Q: What does RPBE ΔSCF on r²SCAN+rVV10 geometries give for a surface Ru atom (bonded to 9 Ru, and to P of the adsorbate; 0.1 Å above the adsorbate-free surface's top heavy atom; one of 3 alike) beside reacted PCl3 (split into P (on Ru) and 3 × Cl (on Ru)) on clean Ru(0001) (at a coverage of 0.99/nm²) (remark: its lab check passed, but had no case like this; other products may be lower)?
A: The core-level Ru 3d5/2 binding energy (from the Fermi level, calibrated to one measured line) is 279.72 eV and the core-level Ru 3d5/2 binding-energy shift (relative to the substrate's own line) is -0.28 eV.

Q: What does r²SCAN ΔSCF on r²SCAN+rVV10 geometries give for a surface Ru atom (bonded to 6 Al and 4 Ru, and to Cl of the adsorbate; 0.1 Å above the adsorbate-free surface's top heavy atom; one of 2 alike) beside intact adsorbed SiMeCl3 on clean RuAl(110) (at a coverage of 1.00/nm²) (remark: its lab check passed, but had no case like this; its calibration, in a metal, may not carry over; at best metastable, as a reacted form is lower)?
A: The core-level Ru 3d5/2 binding energy (from the Fermi level, calibrated to one measured line) is 278.66 eV.